DFT results

formula, system, theory, remark, Si–B(leaving group) distance [angstrom], absolute value of the imaginary frequency [cm^-1], bond-forming Si–O distance [angstrom], forming bond–leaving group bond angle [deg]
transition state in the aqueous oxidation of the Si-B bond of Si(OH)3-BH3⁻ (a cluster model of boron-doped silicon) by HO2⁻, "3 further explicit waters, etchant at 1 mol/L, one-step oxidation; at this point: Si-O forms, B-O forms, Si-B breaks, O-O breaks and H transfer", B3LYP-D4/C-PCM, continuum solvation is poor at so high a charge, 2.094, 529, 1.788, 80